First-principles data

transition-state theory on ωB97M-V//r2SCAN+rVV10 run on amorphous HfO2 with 6.7 OH per nm², reaction C4H10O3P* + H* → BuPO3H2 at a full inhibitor layer of butylphosphonic acid (bound by BuPO3H2 + OH* → PC4H10O3* + H2O; 3.3 per nm²), 1.19 nm² cell (remark: r2SCAN+rVV10 missed its lab check on layers' densities and losses; one patch of a glass that a learned potential made; other bonds change too; with estimated vibrations) finished: Arrhenius activation energy of desorption of the gaseous product (250 °C) = 3.29 eV, log10 of the rate constant of desorption of the gaseous product in s⁻¹ (250 °C) = -10.7
r2SCAN+rVV10//rev-vdW-DF2 run on AlBr3* on γ-TiAl(110) with Al termination (remark: the same calculation in rev-vdW-DF2 missed its lab check on binding energies; the slab's lower magnetic state isn't used) finished: harmonic free energy of adsorption at 10 Pa (200 °C) = -0.93 eV, harmonic free energy of adsorption at 10 Pa (300 °C) = -0.68 eV, harmonic free energy of adsorption at 10 Pa (400 °C) = -0.42 eV